Simulation summary

rev-vdW-DF2 run on HF adsorbed on Al-terminated RuAl(100) precovered with 14.9 F per nm², 1.07 nm² cell (remark: the surface itself rearranges) finished: fluorine–hydrogen bond length in the adsorbate = 0.94 Å